Simulation summary

r²SCAN run on Sc4HfNi5 (#123) finished: electric field gradient Vzz at Hf = 5.71 ×10²¹ V/m², asymmetry parameter η of the Hf EFG tensor = 0.00, absolute value of eQV_zz/h at the hafnium nucleus = 466 MHz, frequency of the uppermost Hf NQR line = 99.8 MHz
r2SCAN+rVV10 run on C7H4FeN2O6 (#33) finished: electric field gradient Vzz at Fe = 13.6 ×10²¹ V/m², asymmetry parameter η of the Fe EFG tensor = 0.49
r2SCAN+U run on CoFeTa4O12 (#65) finished: electric field gradient Vzz at Co = -9.16 ×10²¹ V/m², asymmetry parameter η of the Co EFG tensor = 0.18, absolute value of eQV_zz/h at the cobalt nucleus = 93.1 MHz, frequency of the uppermost Co NQR line = 19.9 MHz, electric field gradient Vzz at Fe = 17.2 ×10²¹ V/m², asymmetry parameter η of the Fe EFG tensor = 0.28
r²SCAN run on Ca2RuAl3 (#194) finished: electric field gradient Vzz at Ca = 2.75 ×10²¹ V/m², asymmetry parameter η of the Ca EFG tensor = 0.00, absolute value of eQV_zz/h at the calcium nucleus = 2.71 MHz, frequency of the uppermost Ca NQR line = 0.582 MHz, electric field gradient Vzz at Ru = -5.26 ×10²¹ V/m², asymmetry parameter η of the Ru EFG tensor = 0.00
r2SCAN+rVV10 run on HgCdI4 (#115) finished: electric field gradient Vzz at Cd = -1.23 ×10²¹ V/m², asymmetry parameter η of the Cd EFG tensor = 0.00
r²SCAN run on LaPd (#62) finished: electric field gradient Vzz at La = 8.24 ×10²¹ V/m², asymmetry parameter η of the La EFG tensor = 0.25, absolute value of eQV_zz/h at the lanthanum nucleus = 41.0 MHz, frequency of the uppermost La NQR line = 8.74 MHz, electric field gradient Vzz at Pd = -6.14 ×10²¹ V/m², asymmetry parameter η of the Pd EFG tensor = 0.53
r²SCAN run on Ba2PmSbO6 (Fm-3m) finished: electric field gradient Vzz at Ba = 0.00 ×10²¹ V/m², electric field gradient Vzz at Pm = 0.00 ×10²¹ V/m², electric field gradient Vzz at Sb = 0.00 ×10²¹ V/m², electric field gradient Vzz at O = 5.86 ×10²¹ V/m², asymmetry parameter η of the O EFG tensor = 0.00, absolute value of eQV_zz/h at the oxygen nucleus = 3.63 MHz
r²SCAN run on Ca3Zn2Ga2 (#57) finished: electric field gradient Vzz at Zn = 5.40 ×10²¹ V/m², asymmetry parameter η of the Zn EFG tensor = 0.14, absolute value of eQV_zz/h at the zinc nucleus = 15.9 MHz, frequency of the uppermost Zn NQR line = 4.76 MHz
r²SCAN run on MnB (#63) finished: electric field gradient Vzz at Mn = 1.37 ×10²¹ V/m², asymmetry parameter η of the Mn EFG tensor = 0.99, absolute value of eQV_zz/h at the manganese nucleus = 10.9 MHz, frequency of the uppermost Mn NQR line = 2.90 MHz, electric field gradient Vzz at B = 0.09 ×10²¹ V/m², asymmetry parameter η of the B EFG tensor = 0.57
r²SCAN run on LaRhZn3 (P21/m) finished: electric field gradient Vzz at La = 4.01 ×10²¹ V/m², asymmetry parameter η of the La EFG tensor = 0.41, absolute value of eQV_zz/h at the lanthanum nucleus = 20.0 MHz, frequency of the uppermost La NQR line = 4.21 MHz, electric field gradient Vzz at Rh = 6.52 ×10²¹ V/m², asymmetry parameter η of the Rh EFG tensor = 0.32
r²SCAN run on ZrGa2 (#65) finished: electric field gradient Vzz at Zr = 2.65 ×10²¹ V/m², asymmetry parameter η of the Zr EFG tensor = 0.26, absolute value of eQV_zz/h at the zirconium nucleus = 11.3 MHz, frequency of the uppermost Zr NQR line = 3.33 MHz
r2SCAN+U run on BaMg4Mn6O15 (#229) finished: electric field gradient Vzz at Ba = 0.00 ×10²¹ V/m², electric field gradient Vzz at Mg = 0.85 ×10²¹ V/m², asymmetry parameter η of the Mg EFG tensor = 0.00, absolute value of eQV_zz/h at the magnesium nucleus = 4.09 MHz, frequency of the uppermost Mg NQR line = 1.23 MHz, electric field gradient Vzz at Mn = -1.98 ×10²¹ V/m²